DFT results

formula  symmetry  case  theory  conduction band minimum below the vacuum level [eV]
(100)-oriented tetragonal PbMgO2 surface  P4/nmm  4.0 Å thick  PBE+D3(BJ)  2.76
HfZrO4  P21/m  (010) surface, 5.4 Å film  DFT (LDA)  2.78